crystal  case  theory  remark  result
non-crystalline In–Ga–Zn oxide with [In]:[Ga]:[Zn] = 5:1:3  O atom (bonded to 2 In and 1 Zn; 2.90 Å from the defect) at an O vacancy holding one H (charge -1; as H on metal; the missing O was bonded to 2 In, 1 Ga and 1 Zn; nearest metals In at 1.8 Å, In at 1.9 Å, In at 2.7 Å, In at 3.3 Å and Ga at 3.6 Å)  LAK on r2SCAN geometries  such values missed their lab check; a learned potential made the glass; it may ionize in a larger cell; metals trap two of the electrons, and in HSE06 such forms are almost never as stable as charge +1  ¹⁷O NMR quadrupolar coupling parameter C_Q 2.97 MHz
AbbA CaB stacking configuration of the parallel PtSe$_2$-on-GaSe bilayer  sites lettered from the bottom, anions in capitals, strained to a common lattice  r2SCAN+rVV10  not checked against measurements  stacking energy ΔE referenced to AbbA BcA -2.55 meV per unit cell; van der Waals gap (distance between facing atomic planes) 3.179 Å; potential step ΔV (upper minus lower vacuum) -106.7 mV; interlayer shear mode (SM) frequency for rigid layers 14.1 cm^-1; ω$_{LBM}$ (rigid layers) 24.6 cm^-1; Δn$_e$ transferred from the lower to the upper layer 2.86 ×10¹² cm⁻²